Ga<sub>2</sub>NP [P-4m2, tetragonal], -3.6% uniaxial strain along [100] by PET-MAD-S 1.6 (machine-learned potential) → lowest ω<sub>opt</sub>(Γ) (< 0 if imaginary) 132.9 cm-1